InGaAlBAsN$_3$ (space group #1) was studied in optB88-vdW (remark: doubtful: it includes the strain energy of another functional's geometry), where its energy of mixing from InGaAlBAs4 and InGaAlBN4 in the I-4 structure equals 217.7 meV/atom.